Task: estimate the HSE06 on r²SCAN geometries result for heavily antimony-doped ZnO (P63mc, 2.78% of the zinc replaced, 1.2×10²¹ dopant atoms/cm³) (periodic array of neutral dopants, at the undoped r2SCAN lattice, site symmetry 3m, no spin-orbit coupling) (remark: not checked against measurements; another form is close in energy, and other methods may prefer it).
Answer: mean energy of the second-lowest Sb p level in the conduction band (above the valence band edge) 5.55 eV, bottom of the second-lowest Sb p level in the conduction band (above the valence band edge) 5.51 eV, top of the second-lowest Sb p level in the conduction band (above the valence band edge) 5.56 eV, filling of the second-lowest Sb p level in the conduction band 0.0 % and share on Sb of the second-lowest Sb p level in the conduction band 28 %